Task: estimate the HSE06 on r2SCAN geometries result for an O atom (bonded to 1 Ga and 3 Zn; to 1 Ga and 2 Zn without the defect; 3.40 Å from the defect) at an O vacancy (charge +2; the missing O was bonded to 1 In, 2 Ga and 1 Zn; nearest metals Ga at 1.9 Å, Ga at 2.0 Å, Zn at 2.1 Å, In at 2.5 Å and Zn at 3.7 Å) in low-density amorphous InGaZnO4 (5.24 g/cm³) (remark: such values missed their lab check; a learned potential made the glass; includes a lasting rearrangement of the glass).
Answer: quadrupole coupling C_Q of ¹⁷O -1.73 MHz

Q: What does r2SCAN meta-GGA give for an O atom (neighbours Ga at 1.93 Å (which has 4 O), In at 2.18 Å (5 O), In at 2.24 Å (6 O), In at 2.24 Å (5 O); 2.46 Å from the defect) at an O vacancy holding one H (charge +1; as H on metal; the missing O was bonded to 1 In, 2 Ga and 1 Zn; nearest metals Ga at 1.8 Å, In at 2.0 Å, Ga at 2.5 Å, Zn at 2.6 Å and Ga at 3.7 Å) in non-crystalline In–Ga–Zn oxide with [In]:[Ga]:[Zn] = 1:2:1 (remark: such values missed their lab check; a learned potential made the glass; the sign means little, as η is near 1)?
A: The quadrupole coupling C_Q of ¹⁷O is 1.72 MHz and the field-gradient asymmetry η is 0.89.

Task: estimate the r2SCAN meta-GGA result for an O atom (bonded to 2 In and 2 Zn; 3.32 Å from the defect) at an O vacancy (charge +2; the missing O was bonded to 1 Ga and 2 Zn; nearest metals Zn at 2.4 Å, Ga at 2.5 Å, Zn at 2.7 Å, Zn at 3.0 Å and Zn at 3.4 Å) in non-crystalline In–Ga–Zn oxide with [In]:[Ga]:[Zn] = 5:1:3 (remark: such values missed their lab check; a learned potential made the glass; includes a lasting rearrangement of the glass).
Answer: quadrupole coupling C_Q of ¹⁷O -2.43 MHz and field-gradient asymmetry η 0.73

Q: What does HSE06 on r2SCAN geometries give for an O atom (bonded to 2 In and 1 Ga; 2.68 Å from the defect) at an O vacancy holding one H (charge -1; as H on metal; the missing O was bonded to 1 In and 2 Ga; nearest metals Zn at 1.7 Å, In at 1.8 Å, In at 2.3 Å, In at 2.4 Å and Ga at 3.5 Å) in amorphous In-Ga-Zn oxide (In:Ga:Zn = 4:1:1) (remark: such values missed their lab check; a learned potential made the glass; metals trap two of the electrons, and in HSE06 such forms are almost never as stable as charge +1)?
A: The quadrupole coupling C_Q of ¹⁷O is 5.56 MHz.

Task: estimate the r2SCAN meta-GGA result for an O atom (bonded to 2 In and 1 Ga; 3.61 Å from the defect) at an O vacancy (charge +2; the missing O was bonded to 2 In and 2 Ga; nearest metals Ga at 2.0 Å, In at 2.4 Å, In at 3.0 Å, Ga at 3.1 Å and In at 3.3 Å) in amorphous In-Ga-O with In:Ga = 1:5 (remark: such values missed their lab check; a learned potential made the glass; includes a lasting rearrangement of the glass).
Answer: quadrupole coupling C_Q of ¹⁷O 6.05 MHz and field-gradient asymmetry η 0.51

Q: What does r2SCAN with semicore states give for an O atom (bonded to 1 In and 2 Ga at 1.85 to 2.15 Å) in non-crystalline In–Ga–Zn oxide with [In]:[Ga]:[Zn] = 2:3:1 (defect-free, quenched sample 1) (remark: such values missed their lab check; a learned potential made the glass)?
A: The quadrupole coupling C_Q of ¹⁷O is 4.94 MHz.

Q: What does LAK on r2SCAN geometries give for an O atom (bonded to 3 In and 1 Zn at 1.98 to 2.20 Å) in non-crystalline In–Ga–Zn oxide with [In]:[Ga]:[Zn] = 3:1:2 (defect-free, quenched sample 3) (remark: such values missed their lab check; a learned potential made the glass)?
A: The quadrupole coupling C_Q of ¹⁷O is 1.10 MHz.

Task: estimate the LAK on r2SCAN geometries result for an O atom (bonded to 2 In, 1 Ga and 1 Zn; 3.61 Å from the defect) at interstitial H (charge -1; as a hydroxyl; nearest metals Zn at 2.3 Å, Zn at 2.4 Å, Ga at 2.7 Å, Zn at 2.7 Å and Ga at 2.7 Å) in non-crystalline In–Ga–Zn oxide with [In]:[Ga]:[Zn] = 2:2:1 (remark: such values missed their lab check; a learned potential made the glass; the structure isn't a minimum in HSE06; metals trap two of the electrons, and in HSE06 such forms are almost never as stable as charge +1).
Answer: quadrupole coupling C_Q of ¹⁷O -1.74 MHz

Q: What does r2SCAN meta-GGA give for an O atom (bonded to 2 Ga and 1 Zn; 3.30 Å from the defect) at an O vacancy holding two H (charge +2; as one H on metal and a hydroxyl; the missing O was bonded to 1 Ga and 3 Zn; nearest metals Ga at 1.7 Å, Zn at 2.1 Å, Zn at 2.2 Å, Zn at 2.7 Å and Ga at 3.0 Å) in non-crystalline In–Ga–Zn oxide with [In]:[Ga]:[Zn] = 1:3:2 (remark: such values missed their lab check; a learned potential made the glass; includes a lasting rearrangement of the glass)?
A: The quadrupole coupling C_Q of ¹⁷O is 5.07 MHz and the field-gradient asymmetry η is 0.45.

Q: What does LAK on r2SCAN geometries give for an O atom (of a hydroxyl; neighbours In at 2.17 Å (which has 5 O), In at 2.32 Å (6 O), In at 2.34 Å (6 O); H at 0.974 Å; 0.97 Å from the defect) at interstitial H (charge +1; as a hydroxyl; nearest metals Zn at 2.4 Å, In at 2.4 Å, In at 2.7 Å, In at 2.8 Å and In at 3.0 Å) in amorphous In-Ga-Zn oxide (In:Ga:Zn = 4:2:3) (remark: such values missed their lab check; a learned potential made the glass)?
A: The quadrupole coupling C_Q of ¹⁷O is -6.66 MHz and the field-gradient asymmetry η is 0.21.

Q: What does r2SCAN meta-GGA give for an O atom (bonded to 4 In; to 2 In and 1 Ga without the defect; 2.58 Å from the defect) at interstitial H (charge -1; as H on metal; nearest metals Ga at 1.5 Å, In at 2.3 Å, In at 2.9 Å, In at 3.1 Å and In at 3.3 Å) in non-crystalline In–Ga–Zn oxide with [In]:[Ga]:[Zn] = 2:1:1 (remark: such values missed their lab check; a learned potential made the glass; usually not the lowest form at this charge; includes a lasting rearrangement of the glass)?
A: The quadrupole coupling C_Q of ¹⁷O is 1.97 MHz and the field-gradient asymmetry η is 0.81.

Task: estimate the HSE06 on r2SCAN geometries result for an O atom (bonded to 4 In; 2.76 Å from the defect) at interstitial H (charge -1; as H on metal; nearest metals In at 1.9 Å, In at 2.1 Å, In at 2.9 Å, In at 3.2 Å and In at 3.7 Å) in amorphous In-Ga-Zn oxide (In:Ga:Zn = 3:1:1) (remark: such values missed their lab check; a learned potential made the glass; usually not the lowest form at this charge; includes a lasting rearrangement of the glass).
Answer: quadrupole coupling C_Q of ¹⁷O -2.06 MHz

Q: What does LAK on r2SCAN geometries give for an O atom (bonded to 3 Ga and 1 Zn; to 2 Ga and 1 Zn without the defect; 3.29 Å from the defect) at interstitial H (charge -1; as a hydroxyl; nearest metals Ga at 2.4 Å, Zn at 2.4 Å, Ga at 2.7 Å, Ga at 2.9 Å and Ga at 2.9 Å) in amorphous Ga-Zn oxide (Ga:Zn = 2:1) (remark: such values missed their lab check; a learned potential made the glass; metals trap two of the electrons, and in HSE06 such forms are almost never as stable as charge +1; includes a lasting rearrangement of the glass)?
A: The quadrupole coupling C_Q of ¹⁷O is 2.21 MHz.

Task: estimate the r2SCAN meta-GGA result for an O atom (bonded to 3 In and 1 Ga at 2.00 to 2.44 Å) in amorphous In-Ga-O with In:Ga = 2:1 (defect-free, quenched sample 2) (remark: such values missed their lab check; a learned potential made the glass).
Answer: quadrupole coupling C_Q of ¹⁷O 3.21 MHz and field-gradient asymmetry η 0.78

Task: estimate the LAK on r2SCAN geometries result for an O atom (bonded to 1 Ga and 2 Zn; 3.10 Å from the defect) at interstitial H (charge -1; as H on metal; nearest metals Ga at 1.6 Å, Zn at 1.9 Å, Zn at 2.6 Å, Ga at 2.7 Å and Ga at 3.1 Å) in non-crystalline In–Ga–Zn oxide with [In]:[Ga]:[Zn] = 1:3:6 (remark: such values missed their lab check; a learned potential made the glass; usually not the lowest form at this charge).
Answer: quadrupole coupling C_Q of ¹⁷O 3.95 MHz

Q: What does LAK on r2SCAN geometries give for an O atom (bonded to 1 In and 2 Ga; to 2 In and 2 Ga without the defect; 3.69 Å from the defect) at an O vacancy (charge 0; the missing O was bonded to 2 In and 1 Ga; nearest metals In at 1.7 Å, In at 1.8 Å, Ga at 2.4 Å, In at 3.0 Å and Ga at 3.4 Å) in non-crystalline In–Ga–Zn oxide with [In]:[Ga]:[Zn] = 3:2:1 (remark: such values missed their lab check; a learned potential made the glass)?
A: The quadrupole coupling C_Q of ¹⁷O is 4.55 MHz.

Task: estimate the HSE06 on r2SCAN geometries result for an O atom (bonded to 4 In; 3.98 Å from the defect) (the lower in coupling of 2 such) at an O vacancy holding two H (charge +2; as one H on metal and a hydroxyl; the missing O was bonded to 1 In and 2 Ga; nearest metals Ga at 1.7 Å, Ga at 2.2 Å, In at 2.4 Å, In at 3.2 Å and Ga at 3.4 Å) in amorphous In-Ga oxide (In:Ga = 3:1) (remark: such values missed their lab check; a learned potential made the glass; includes a lasting rearrangement of the glass).
Answer: quadrupole coupling C_Q of ¹⁷O -1.43 MHz

Task: estimate the r2SCAN with semicore states result for an O atom (bonded to 2 In and 1 Zn at 1.93 to 2.15 Å) in non-crystalline In–Ga–Zn oxide with [In]:[Ga]:[Zn] = 10:1:1 (defect-free, quenched sample 3) (remark: such values missed their lab check; a learned potential made the glass).
Answer: quadrupole coupling C_Q of ¹⁷O 3.41 MHz

Q: What does r2SCAN meta-GGA give for an O atom (bonded to 4 In; 3.35 Å from the defect) at an O vacancy holding two H (charge 0; as two H on metals; the missing O was bonded to 3 In; nearest metals In at 2.0 Å, In at 2.1 Å, In at 2.3 Å, In at 2.8 Å and In at 3.3 Å) in amorphous In-Zn-O with In:Zn = 5:1 (remark: such values missed their lab check; a learned potential made the glass; the sign means little, as η is near 1)?
A: The quadrupole coupling C_Q of ¹⁷O is -2.99 MHz and the field-gradient asymmetry η is 1.

Task: estimate the r2SCAN meta-GGA result for an O atom (bonded to 3 Ga; 3.03 Å from the defect) at an O vacancy (charge +2; the missing O was bonded to 4 Ga; nearest metals Ga at 1.9 Å, Ga at 2.1 Å, Ga at 2.2 Å, Ga at 2.4 Å and Ga at 3.6 Å) in amorphous Ga-Zn-O with Ga:Zn = 5:1 (remark: such values missed their lab check; a learned potential made the glass).
Answer: quadrupole coupling C_Q of ¹⁷O 5.56 MHz and field-gradient asymmetry η 0.17

Task: estimate the LAK on r2SCAN geometries result for an O atom (bonded to 3 In; 3.70 Å from the defect) at interstitial H (charge -1; as a hydroxyl; nearest metals Zn at 2.6 Å, In at 2.7 Å, In at 2.7 Å, Zn at 2.9 Å and In at 2.9 Å) in amorphous In-Ga-Zn oxide (In:Ga:Zn = 2:1:2) (remark: such values missed their lab check; a learned potential made the glass; it may ionize in a larger cell; metals trap two of the electrons, and in HSE06 such forms are almost never as stable as charge +1).
Answer: quadrupole coupling C_Q of ¹⁷O 4.39 MHz

Task: estimate the r2SCAN with semicore states result for an O atom (bonded to 1 In and 3 Zn at 1.98 to 2.09 Å) in amorphous In-Zn-O with In:Zn = 1:1 (defect-free, quenched sample 4) (remark: such values missed their lab check; a learned potential made the glass; the sign means little, as η is near 1).
Answer: quadrupole coupling C_Q of ¹⁷O 3.18 MHz

Task: estimate the HSE06 on r2SCAN geometries result for an O atom (bonded to 1 In and 2 Ga at 1.82 to 2.11 Å) in non-crystalline In–Ga–Zn oxide with [In]:[Ga]:[Zn] = 1:4:1 (defect-free, quenched sample 2) (remark: such values missed their lab check; a learned potential made the glass).
Answer: quadrupole coupling C_Q of ¹⁷O 3.64 MHz

Q: What does r2SCAN meta-GGA give for an O atom (bonded to 4 In at 2.07 to 2.31 Å) in In2O3 with an amorphous structure (defect-free, quenched sample 2) (remark: such values missed their lab check; a learned potential made the glass)?
A: The quadrupole coupling C_Q of ¹⁷O is -2.84 MHz and the field-gradient asymmetry η is 0.82.